{"compound": "zinc(II) sulfide", "space_group": "F-43m, cubic", "system": "N_S at the S core of the 30° Shockley partial dislocation, Burgers vector 1/6⟨112⟩, line along ⟨110⟩, glide plane (111), core structure: glide set, unreconstructed, one defect per 15.2 Å of line", "method": "r2SCAN", "d_min(N–X) in bulk, X = any neighboring atom, charge state -1 [Å]": 1.95, "net charge on the nitrogen atom from Löwdin population analysis, for the bulk defect with total charge -1 [e]": -1.64}